DFT results

When trigonal SrCaPt8B2 [P-31m] is calculated with HSEsol, the density of electronic states g(E) within roughly 0.4 eV on either side of the Fermi level is 0.372 states/eV per atom.
When Ta substituting for Hf in Hf4InSn [P4/mcc] (1 in 16) is calculated with HISS, the density of electronic states g(E) within roughly 0.4 eV on either side of the Fermi level is 0.408 states/eV per atom.
We ran PBEsol on a neutral Au-on-In antisite (site 1 of 2) in AuAg15In4 [P4/mmm] (40-atom cell) and found that its density of electronic states g(E) within roughly 0.4 eV on either side of the Fermi level is 0.288 states/eV per atom.
When tetragonal La2Pd5Ge2 [P4/mmm] is calculated with r2SCAN+SOC, the density of electronic states g(E) within roughly 0.4 eV on either side of the Fermi level is 0.453 states/eV per atom.
When a neutral H interstitial defect in tetragonal Mg5Zn [P4/mmm] (periodic cell with 54 atoms) is calculated with HSE12s, the density of electronic states g(E) within roughly 0.4 eV on either side of the Fermi level is 0.345 states/eV per atom.
When hexagonal Y3Ir2In4 [P-6] is calculated with vdW-DF-cx, the density of electronic states g(E) within roughly 0.4 eV on either side of the Fermi level is 0.576 states/eV per atom.
We ran r2SCAN on tetragonal IrCu2Al3 [P4/mmm] and found that its density of electronic states g(E) within roughly 0.4 eV on either side of the Fermi level is 0.298 states/eV per atom.
When orthorhombic CaScHf2N4 [Imma] is calculated with HISS, the density of electronic states g(E) within roughly 0.4 eV on either side of the Fermi level is 0.133 states/eV per atom.
We ran r2SCAN on a neutral missing P atom (6-fold site) in hexagonal ZrRu6P4 [P-6m2] (periodic cell with 33 atoms) and found that its density of electronic states g(E) within roughly 0.4 eV on either side of the Fermi level is 0.459 states/eV per atom.
When tetragonal Fe2PtNiN [P4/mmm] is calculated with PBEsol, the density of electronic states g(E) within roughly 0.4 eV on either side of the Fermi level is 0.835 states/eV per atom, the spin polarisation near the Fermi level is -54.01 % and the maximum local spin moment is 2.446 μB.
We ran LDA on triclinic PtPd3Te2Se6 [P1] and found that its density of electronic states g(E) within roughly 0.4 eV on either side of the Fermi level is 0.416 states/eV per atom.
When tetragonal YGa2Sb [P4/mmm] is calculated with r2SCAN, the density of electronic states g(E) within roughly 0.4 eV on either side of the Fermi level is 0.337 states/eV per atom.
We ran PBEsol on rhombohedral Ca2PtSi [R3m] and found that its density of electronic states g(E) within roughly 0.4 eV on either side of the Fermi level is 0.677 states/eV per atom.
When a Mn substitutional on Al in Nb2AlC MAX phase (1-in-8 replacement) is calculated with r2SCAN+rVV10, the density of electronic states g(E) within roughly 0.4 eV on either side of the Fermi level is 0.376 states/eV per atom, the spin polarisation near the Fermi level is 2.02 %, the net magnetic moment of the simulation cell (spin only) is 4.058 μB and the maximum local spin moment is 4.150 μB.
When Pt substituting for Ni in MgNiSi3 [C2/m] (1 in 10) is calculated with mBEEF, the density of electronic states g(E) within roughly 0.4 eV on either side of the Fermi level is 0.234 states/eV per atom.
We ran LDA on orthorhombic CoCuAl2 [Cmme] and found that its density of electronic states g(E) within roughly 0.4 eV on either side of the Fermi level is 0.162 states/eV per atom.
We ran MVS on cubic YAl4Sn [F-43m] and found that its density of electronic states g(E) within roughly 0.4 eV on either side of the Fermi level is 0.504 states/eV per atom.
We ran PBEsol+SOC on simple cubic polonium and found that its density of electronic states g(E) within roughly 0.4 eV on either side of the Fermi level is 0.627 states/eV per atom.
We ran optB86b-vdW on an In substitutional on Nb in hexagonal NbAu2 [P6/mmm] (1-in-9 replacement) and found that its density of electronic states g(E) within roughly 0.4 eV on either side of the Fermi level is 0.470 states/eV per atom.
When Y3IrPtAgIn3 [P3] is calculated with PBEsol, the density of electronic states g(E) within roughly 0.4 eV on either side of the Fermi level is 0.557 states/eV per atom.
We ran r2SCAN on a neutral missing C atom (site 3 of 3) in trigonal Ta2NbC3 [P-3m1] (periodic cell with 48 atoms) and found that its density of electronic states g(E) within roughly 0.4 eV on either side of the Fermi level is 0.326 states/eV per atom.
We ran optB88-vdW on a Pb substitutional on Al in tetragonal Ba2Al [I4/mmm] (1-in-9 replacement) and found that its density of electronic states g(E) within roughly 0.4 eV on either side of the Fermi level is 0.876 states/eV per atom.
When Ta substituting for Mo in SnMoO4 [I41md] (1 in 4) is calculated with HSE06 (remark: not the ground state), the density of electronic states g(E) within roughly 0.4 eV on either side of the Fermi level is 0.031 states/eV per atom, the spin polarisation near the Fermi level is 97.68 %, the net magnetic moment of the simulation cell (spin only) is 7 μB and the maximum local spin moment is 1.791 μB.
We ran r2SCAN on a Ti substitutional on Zr in hexagonal HfZr2B6 [P6/mmm] (1-in-12 replacement) and found that its density of electronic states g(E) within roughly 0.4 eV on either side of the Fermi level is 0.097 states/eV per atom.
We ran BLYP on a neutral missing Pt atom (6-fold site) in hexagonal SrPt4B [P6/mmm] (periodic cell with 36 atoms) and found that its density of electronic states g(E) within roughly 0.4 eV on either side of the Fermi level is 0.471 states/eV per atom.
When hexagonal PdAuAg6 [P-6m2] is calculated with LDA, the density of electronic states g(E) within roughly 0.4 eV on either side of the Fermi level is 0.289 states/eV per atom.
We ran OFR2 on a Pt substitutional on Fe in full-Heusler Co2FeAl (1-in-8 replacement) and found that its density of electronic states g(E) within roughly 0.4 eV on either side of the Fermi level is 0.346 states/eV per atom, its spin polarisation near the Fermi level is 17.79 %, its net magnetic moment of the simulation cell (spin only) is 38 μB and its maximum local spin moment is 2.759 μB.
We ran r2SCAN on a neutral S vacancy (site 1 of 2) in Y8GeP3S4 [R-3m] (32-atom cell) and found that its density of electronic states g(E) within roughly 0.4 eV on either side of the Fermi level is 0.285 states/eV per atom.
We ran MVS on rhombohedral BaMg2Ag4Zn [R-3m] and found that its density of electronic states g(E) within roughly 0.4 eV on either side of the Fermi level is 0.433 states/eV per atom.
When a Ge substitutional on Si in hexagonal Mn2Ni3Si [P6_3/mmc] (1-in-6 replacement) is calculated with HISS, the density of electronic states g(E) within roughly 0.4 eV on either side of the Fermi level is 0.285 states/eV per atom, the spin polarisation near the Fermi level is 6.97 %, the net magnetic moment of the simulation cell (spin only) is 55.98 μB and the maximum local spin moment is 4.251 μB.
We ran BEEF-vdW on tetragonal Ni9Ge2As [P4/mmm] and found that its density of electronic states g(E) within roughly 0.4 eV on either side of the Fermi level is 0.646 states/eV per atom.
When tetragonal TaNbZn2 [P4mm] is calculated with r2SCAN+D3(BJ)+SOC, the density of electronic states g(E) within roughly 0.4 eV on either side of the Fermi level is 0.772 states/eV per atom and the mixing energy relative to TaZn and NbZn in the P4/nmm structure is 0.418 meV/atom.